According to PET-OMAD-S (machine-learned potential), thortveitite-type Y2Si2O7 (+1.5% biaxial strain in the (100) plane) has a strain energy of 3.272 meV per atom and a mean in-plane stress σ∥ (positive = tensile) of 2.724 GPa.

According to revTPSS, Cu3Au-type HfIr3 has a DOS within ~0.2 eV of EF of 0.670 states/eV per atom and a mean magnitude of the group velocity on the Fermi surface of 5.054 10⁵ m/s.

At the PBEsol+DMFT level, TiAl3-type TaPd3 shows a calculated band gap of 0.00 eV.

According to r²SCAN+D3(BJ), scandium indium telluride (ScInTe3) (space group Cmc2_1) has a minimum optical phonon frequency ω_min at the Γ point (imaginary modes negative) of 32.59 1/cm.